- amorphous Al2O3/amorphous SiO2 heterostructure, Si atom (bonded to 1 H at 1.48 Å and 4 O at 1.70 to 1.78 Å; bonded to the added H; 4.1 Å into the amorphous SiO2 from the interface) at interstitial H (charge -1; 4.5 Å into the amorphous SiO2 from the interface) in a stack: HSE06 ΔSCF (remark: atoms' shifts narrowly missed their lab check; one small model of the interface; the frozen core made Si's shifts 12% too large in test molecules) defect-induced shift in the Si 2p binding energy of the same atom -2.33 eV
- SiO2/4H-SiC stack with (0001) and (000-1) interfaces, Si atom (bonded to 1 H at 1.46 Å and 3 C at 1.87 to 1.92 Å; bonded to the added H; 0.8 Å into the 4H-SiC from the interface at the Si face (0001) of 4H-SiC) at an O vacancy with added 2 H (charge 0; 1.0 Å into the amorphous SiO2 from the interface at the Si face (0001) of 4H-SiC) in a stack: PBEsol ΔSCF on HSE06 geometries (remark: atoms' shifts narrowly missed their lab check; one small model of the interface; the frozen core made Si's shifts 12% too large in test molecules) defect-induced shift in the Si 2p binding energy of the same atom -0.78 eV, Si 2p initial-state shift referenced to the same atom without the defect -0.61 eV, Si 2p ΔBE, final-state part (with defect minus without, same atom) -0.17 eV
- nitrided SiO2 on Si0.75Ge0.25(110) strained to the Si lattice constant, Si atom (bonded to 1 O at 1.60 Å, 1 N at 1.78 Å and 2 Si at 2.32 to 2.41 Å; 1.8 Å from the defect's centre; 0.7 Å into the Si0.75Ge0.25 from the interface) at an N dangling bond (backed by two Si) (charge +1; 0.2 Å into the Si0.75Ge0.25 from the interface) in a stack: HSE06 ΔSCF (remark: atoms' shifts narrowly missed their lab check; one small model of the interface; the defect has rebonded away from its first site; the frozen core made Si's shifts 12% too large in test molecules) defect-induced shift in the Si 2p binding energy of the same atom 1.36 eV
- α-quartz GeO2, silicon on the germanium site adjacent to aluminum on the germanium site, charge -1, atom: Si with 4 O at 1.59 to 1.65 Å, part of the defect: PBEsol ΔSCF on r²SCAN geometries (remark: such values missed their lab check; the frozen core may make Si's shifts 10 to 20% too large) Si 2p BE shift referenced to the silicon-on-germanium defect with charge 0 -0.97 eV
- SiO2/Si(001) (model 3), Si atom (bonded to 4 Si at 2.43 to 2.51 Å; 1.8 Å from the defect's centre; 3.4 Å into the Si from the interface) at a Si vacancy with added H (charge 0; spin moment 1 μB; 3.0 Å into the Si from the interface) in a stack: PBEsol ΔSCF on HSE06 geometries (remark: atoms' shifts narrowly missed their lab check; one small model of the interface; the mean of any spin-split line; atoms move off their sites; the frozen core made Si's shifts 12% too large in test molecules) defect-induced shift in the Si 2p binding energy of the same atom 0.30 eV
- pseudomorphic Si0.75Ge0.25 on Si(001), Si atom (bonded to 3 Si at 2.36 to 2.50 Å; 2.0 Å from the defect's centre; 7.8 Å into the Si from the other interface) at a Si vacancy (charge 0; 7.5 Å into the Si from the interface) in a stack: HSE06 ΔSCF (remark: atoms' shifts narrowly missed their lab check; one small model of the interface; the frozen core made Si's shifts 12% too large in test molecules; includes this model's interface dipole) Si 2p BE shift (reference: mean line position inside defect-free Si0.75Ge0.25) 0.05 eV
- ZrO2/SiO2/Si(001), Si atom (bonded to 2 O at 1.63 to 1.64 Å and 2 Si at 2.32 to 2.37 Å; 4.4 Å from the defect's centre; 0.5 Å into the Si from the Si/SiO2 interface at the channel's upper face) at interstitial H (charge +1; 1.0 Å into the amorphous SiO2 from the Si/SiO2 interface at the channel's upper face) in a stack: HSE06 ΔSCF (remark: atoms' shifts narrowly missed their lab check; one small model of the interface; the frozen core made Si's shifts 12% too large in test molecules) silicon 2p core-electron binding energy relative to its average inside the Si with the defect absent 1.94 eV
- HfO2/SiO2 on strained Si0.75Ge0.25(001) lattice-matched in plane to Si, Si atom (bonded to 1 N at 1.84 Å, 2 Si at 2.38 to 2.49 Å and 1 Ge at 2.53 Å; bonded to the added N; 1.8 Å into the Si0.75Ge0.25 from the Si0.75Ge0.25/SiO2 interface at the channel's upper face) at N on Si's site with added H (charge 0; 3.2 Å into the Si0.75Ge0.25 from the Si0.75Ge0.25/SiO2 interface at the channel's upper face) in a stack: r²SCAN ΔSCF on HSE06 geometries (remark: atoms' shifts narrowly missed their lab check; one small model of the interface; the alloy is an ordered stand-in; the frozen core made Si's shifts 12% too large in test molecules) defect-induced shift in the Si 2p binding energy of the same atom 1.02 eV
- zircon-type ZrSiO4, zirconium-site vacancy adjacent to fluorine on the oxygen site, charge -3, atom: Si with 3 O at 1.60 Å and 1 F at 1.62 Å, 1.6 Å from the defect: PBEsol ΔSCF on r²SCAN geometries (remark: such values missed their lab check; the frozen core may make Si's shifts 10 to 20% too large) Si 2p core-electron binding energy shift (ΔCEBE) relative to the pristine lattice 0.03 eV
- m-phase HfO2(001) on an amorphous SiO2 layer, Si atom (bonded to 4 O at 1.57 to 1.88 Å; 1.7 Å from the defect's centre; 3.8 Å into the amorphous SiO2 from the interface) at an O vacancy (charge +2; 4.6 Å into the amorphous SiO2 from the interface) in a stack: PBEsol ΔSCF on HSE06 geometries (remark: atoms' shifts narrowly missed their lab check; one small model of the interface; a final state kept from drawing electrons into an empty level; the frozen core made Si's shifts 12% too large in test molecules; not converged with the cell's size) core-level shift (CLS) of Si 2p from its mean binding energy inside the pristine (defect-free) amorphous SiO2 2.06 eV, initial-state component of the Si 2p binding-energy shift, referenced to the average peak position inside the pristine a-SiO2 2.33 eV
- HfO2/SiO2 on strained Si0.5Ge0.5(001) lattice-matched in plane to Si, Si atom (bonded to 1 O at 1.68 Å, 2 Si at 2.39 to 2.48 Å and 1 Ge at 2.47 Å; 1.3 Å from the defect's centre; 0.3 Å into the Si0.5Ge0.5 from the Si0.5Ge0.5/SiO2 interface at the channel's upper face) at an O vacancy (charge 0; 0.1 Å into the amorphous SiO2 from the Si0.5Ge0.5/SiO2 interface at the channel's upper face) in a stack: PBEsol ΔSCF on HSE06 geometries (remark: atoms' shifts narrowly missed their lab check; one small model of the interface; the alloy is an ordered stand-in; the frozen core made Si's shifts 12% too large in test molecules) defect-induced shift in the Si 2p binding energy of the same atom -0.63 eV, Si 2p initial-state shift referenced to the same atom without the defect -0.22 eV, Si 2p ΔBE, final-state part (with defect minus without, same atom) -0.41 eV
- La-doped HfO2/SiO2/Si(001), Si atom (bonded to 1 O at 1.64 Å, 1 Cl at 2.04 Å and 2 Si at 2.36 to 2.37 Å; bonded to the added Cl; 0.5 Å into the Si from the Si/SiO2 interface at the channel's lower face) at a Si dangling bond (backed by two Si and one O) with added Cl (charge 0; 0.4 Å into the amorphous SiO2 from the Si/SiO2 interface at the channel's lower face) in a stack: r²SCAN ΔSCF on HSE06 geometries (remark: atoms' shifts narrowly missed their lab check; one small model of the interface; the frozen core made Si's shifts 12% too large in test molecules) silicon 2p core-electron binding energy relative to its average inside the Si with the defect absent 1.81 eV
- orthorhombic Hf0.5Zr0.5O2(100) on amorphous SiO2, Si atom (bonded to 3 O at 1.61 to 1.66 Å and 1 Si at 2.27 Å; 2.6 Å from the defect's centre; 1.6 Å into the amorphous SiO2 from the interface) at an O vacancy (charge 0; 0.6 Å into the amorphous SiO2 from the interface) in a stack: PBEsol ΔSCF on HSE06 geometries (remark: atoms' shifts narrowly missed their lab check; one small model of the interface; the alloy is an ordered stand-in; includes a wider rearrangement of the stack; the frozen core made Si's shifts 12% too large in test molecules) core-level shift (CLS) of Si 2p from its mean binding energy inside the pristine (defect-free) amorphous SiO2 -1.35 eV, initial-state component of the Si 2p binding-energy shift, referenced to the average peak position inside the pristine a-SiO2 -0.60 eV, Si 2p final-state shift, referenced to the mean peak position in the interior of the pristine amorphous SiO2 -0.75 eV
- Si(001)–Si3N4 interface, Si atom (bonded to 4 Si at 2.36 to 2.60 Å; 2.2 Å from the defect's centre; 7.9 Å into the Si from the other interface) at a Si vacancy (charge -2; 9.3 Å into the Si from the interface) in a stack: r²SCAN ΔSCF on HSE06 geometries (remark: atoms' shifts narrowly missed their lab check; one small model of the interface; the frozen core made Si's shifts 12% too large in test molecules) defect-induced shift in the Si 2p binding energy of the same atom -0.94 eV
- Si3N4 on the polar faces of Al0.25Ga0.75N, Si atom (bonded to 4 N at 1.66 to 1.76 Å; 3.4 Å from the defect's centre; 3.3 Å into the amorphous Si3N4 from the interface at the N face (000-1) of Al0.25Ga0.75N) at an N vacancy (charge -1; 4.0 Å into the amorphous Si3N4 from the interface at the N face (000-1) of Al0.25Ga0.75N) in a stack: PBEsol ΔSCF on HSE06 geometries (remark: atoms' shifts narrowly missed their lab check; one small model of the interface; a bond of the stack has broken; the frozen core made Si's shifts 12% too large in test molecules) core-level shift (CLS) of Si 2p from its mean binding energy inside the pristine (defect-free) amorphous Si3N4 -0.90 eV, initial-state component of the Si 2p binding-energy shift, referenced to the average peak position inside the pristine a-Si3N4 -0.87 eV, Si 2p final-state shift, referenced to the mean peak position in the interior of the pristine amorphous Si3N4 -0.03 eV
- Si3N4/GaN system (polar GaN orientations), Si atom (bonded to 4 N at 1.70 to 1.80 Å; 1.8 Å from the defect's centre; 2.6 Å into the amorphous Si3N4 from the interface at the Ga face (0001) of GaN) at an N dangling bond (backed by two Si) (charge -1; 3.2 Å into the amorphous Si3N4 from the interface at the Ga face (0001) of GaN) in a stack: HSE06 ΔSCF (remark: atoms' shifts narrowly missed their lab check; one small model of the interface; the defect has rebonded away from its first site; the frozen core made Si's shifts 12% too large in test molecules) core-level shift (CLS) of Si 2p from its mean binding energy inside the pristine (defect-free) amorphous Si3N4 -0.65 eV
- Hf0.5Zr0.5O2/SiO2/Si(001), Si atom (bonded to 4 O at 1.59 to 1.77 Å; 2.9 Å from the defect's centre; 1.5 Å into the amorphous SiO2 from the Si/SiO2 interface at the channel's lower face) at an O vacancy (charge +2; 2.3 Å into the amorphous SiO2 from the SiO2/Hf0.5Zr0.5O2 interface nearest the channel's lower face) in a stack: PBEsol ΔSCF on HSE06 geometries (remark: atoms' shifts narrowly missed their lab check; one small model of the interface; includes a wider rearrangement of the stack; atoms move off their sites; the frozen core made Si's shifts 12% too large in test molecules) defect-induced shift in the Si 2p binding energy of the same atom 0.44 eV, Si 2p initial-state shift referenced to the same atom without the defect 0.69 eV, Si 2p ΔBE, final-state part (with defect minus without, same atom) -0.25 eV
- c-BN, silicon on the boron site adjacent to carbon on the boron site, charge 0, atom: Si with 4 N at 1.69 to 1.77 Å and 1 C at 1.87 Å, part of the defect: PBEsol ΔSCF on r²SCAN geometries (remark: such values missed their lab check; the frozen core may make Si's shifts 10 to 20% too large) Si 2p BE shift referenced to the silicon-on-boron defect with charge +1 -1.43 eV
- Si(001)–Si4O5N2 interface, Si atom (bonded to 3 O at 1.59 to 1.73 Å and 1 N at 1.68 Å; 1.8 Å from the defect's centre; 1.4 Å into the amorphous Si4O5N2 from the interface) at an N vacancy (charge +1; 1.9 Å into the amorphous Si4O5N2 from the interface) in a stack: r²SCAN ΔSCF on HSE06 geometries (remark: atoms' shifts narrowly missed their lab check; one small model of the interface; atoms move off their sites; the frozen core made Si's shifts 12% too large in test molecules; includes this model's interface dipole) silicon 2p core-electron binding energy relative to its average inside the Si with the defect absent 4.32 eV
- SiO2/GaN(1-100), Si atom (bonded to 3 O at 1.61 to 1.66 Å and 1 Ga at 2.52 Å; 2.1 Å from the defect's centre; 1.1 Å into the amorphous SiO2 from the interface) at an N vacancy (charge -1; 0.6 Å into the GaN from the interface) in a stack: PBEsol ΔSCF on HSE06 geometries (remark: atoms' shifts narrowly missed their lab check; one small model of the interface; the frozen core made Si's shifts 12% too large in test molecules) core-level shift (CLS) of Si 2p from its mean binding energy inside the pristine (defect-free) amorphous SiO2 -2.28 eV, initial-state component of the Si 2p binding-energy shift, referenced to the average peak position inside the pristine a-SiO2 -1.08 eV, Si 2p final-state shift, referenced to the mean peak position in the interior of the pristine amorphous SiO2 -1.20 eV
- 4H-SiC, titanium on the silicon site adjacent to antisite silicon on the carbon sublattice, 4H polytype, charge 0, on the C site with 4 Si at 1.89 Å and the Si site with 4 C at 1.88 to 1.89 Å, atom: Si with 3 Si at 2.17 to 2.18 Å and 1 Ti at 2.35 Å, part of the defect: PBEsol ΔSCF on r²SCAN geometries (remark: such values missed their lab check; the frozen core may make Si's shifts 10 to 20% too large) Si 2p core-level binding energy shift relative to the average over Si sites in the perfect crystal -2.96 eV
- SiO2/Si3N4 stack, Si atom (bonded to 3 N at 1.76 to 1.78 Å; 1.8 Å from the defect's centre; 6.5 Å into the amorphous Si3N4 from the interface) at an N vacancy (charge -3; 6.2 Å into the amorphous Si3N4 from the interface) in a stack: r²SCAN ΔSCF on HSE06 geometries (remark: atoms' shifts narrowly missed their lab check; one small model of the interface; not converged with the cell's size; the frozen core made Si's shifts 12% too large in test molecules) core-level shift (CLS) of Si 2p from its mean binding energy inside the pristine (defect-free) amorphous Si3N4 -2.79 eV
- Si(001)–Si2N2O interface, Si atom (bonded to 1 H at 1.47 Å, 1 O at 1.66 Å and 2 N at 1.70 to 1.71 Å; 2.1 Å from the defect's centre; 3.5 Å into the amorphous Si2N2O from the interface) at an N vacancy (charge 0; spin moment 1 μB; 2.7 Å into the amorphous Si2N2O from the interface) in a stack: r²SCAN ΔSCF on HSE06 geometries (remark: atoms' shifts narrowly missed their lab check; one small model of the interface; the mean of any spin-split line; atoms move off their sites; the frozen core made Si's shifts 12% too large in test molecules; includes this model's interface dipole) silicon 2p core-electron binding energy relative to its average inside the Si with the defect absent 2.55 eV
- wurtzite GaN, silicon on the gallium site adjacent to cadmium on the gallium site, charge 0, atom: Si with 4 N at 1.73 to 1.79 Å, part of the defect: HSE06 ΔSCF on r²SCAN geometries (remark: such values missed their lab check; the frozen core may make Si's shifts 10 to 20% too large) Si 2p BE shift referenced to the silicon-on-gallium defect with charge +1 -0.54 eV